{"compound": "BiNiO(AsO₄)", "space_group": "P1̄", "system": "temperature: 300, mass of: Bi, mass: 65.0", "method": "Boltzmann equation in r2SCAN+U, with Bi's mass set to 65", "remark": "without scattering by spins", "lattice thermal conductivity along b at 300 K by the Boltzmann equation in r2SCAN+U, with one element's mass changed [W/(m K)]": 5.31, "lattice thermal conductivity along c at 300 K by the Boltzmann equation in r2SCAN+U, with one element's mass changed [W/(m K)]": 5.68}
{"compound": "Nd₂CoPtO₆", "space_group": "P2₁/c", "system": "temperature: 300, grain: 50, mass of: Nd, mass: 45.0", "method": "Boltzmann equation in r2SCAN+U, with Nd's mass set to 45", "remark": "without scattering by spins", "lattice thermal conductivity along b at 300 K by the Boltzmann equation in r2SCAN+U, with one element's mass changed [W/(m K)]": 6.07, "lattice thermal conductivity along c at 300 K by the Boltzmann equation in r2SCAN+U, with one element's mass changed [W/(m K)]": 6.95, "mean lattice thermal conductivity in grains of 50 nm at 300 K by the Boltzmann equation in r2SCAN+U, with one element's mass changed [W/(m K)]": 4.12}
{"compound": "Mg₆MnO₈", "space_group": "Fm3̄m", "system": "temperature: 300, mass of: Mn, mass: 24.3", "method": "Boltzmann equation in r2SCAN+U, with Mn's mass set to 24.3", "remark": "without scattering by spins", "lattice thermal conductivity along b at 300 K by the Boltzmann equation in r2SCAN+U, with one element's mass changed [W/(m K)]": 17.31, "lattice thermal conductivity along c at 300 K by the Boltzmann equation in r2SCAN+U, with one element's mass changed [W/(m K)]": 17.31}